{"compound": "PbSr2C3O9", "space_group": "No. 5", "method": "AM05", "remark": "doubtful: it includes the strain energy of another functional's geometry", "alloy formation enthalpy from the R32 parent compounds PbCO3 and SrCO3 [meV/atom]": -5.309}